First-principles data

According to revPBE+D3(BJ), cubic Li3Ge (Fm-3m) has a lowest zone-center optical phonon frequency (negative if imaginary) of 268.3 cm^-1. At the DFT (PBEsol) level, B20 OsSi shows a lowest zone-center optical phonon frequency (negative if imaginary) of 119.3 cm^-1. According to MACE-MPA-0 (machine-learned potential), tetragonal Ge2ZrTiO6 (P4/mmm) has a lowest zone-center optical phonon frequency (negative if imaginary) of -265.4 cm^-1. According to DFT (PBE), tetragonal TaTiBa2O6 (P4/mmm) has a lowest zone-center optical phonon frequency (negative if imaginary) of 101.4 cm^-1. According to PET-OMAD-S (machine-learned potential), cubic Mg2Sb (Fm-3m) has a lowest zone-center optical phonon frequency (negative if imaginary) of 167.6 cm^-1. At the PET-OMAD-S (machine-learned potential) level, trigonal In2B2PSb3 (P3m1) shows a lowest zone-center optical phonon frequency (negative if imaginary) of 30.68 cm^-1. According to PET-OMat-S (machine-learned potential), orthorhombic MoV2N3 (Immm) has a lowest zone-center optical phonon frequency (negative if imaginary) of -256.5 cm^-1. At the GFN1-xTB (tight binding) level, monoclinic MoWS2Se2 (Pm) shows a lowest zone-center optical phonon frequency (negative if imaginary) of 110.6 cm^-1.